amorphous InGaZnO4, Ga atom (neighbours O at 1.89, 1.89, 1.92 and 2.01 Å; H at 1.75 Å; nearest metal Ga at 2.95 Å; 1.75 Å from the defect) at interstitial H (charge -1; as H on metal; nearest metals Ga at 1.8 Å, In at 2.0 Å, Zn at 2.3 Å, Ga at 2.9 Å and In at 3.2 Å) by r²SCAN (remark: not checked against measurements; a learned potential made the glass; usually not the lowest form at this charge; includes a lasting rearrangement of the glass; without the cell's charged background, about 0.2 eV higher per unit of positive charge; with the core hole its sign may differ) -> initial-state Ga 1s binding-energy shift (relative to its element's mean in the defect-free film) 0.03 eV, initial-state Ga 1s binding-energy shift (relative to the same atom without the defect) -0.05 eV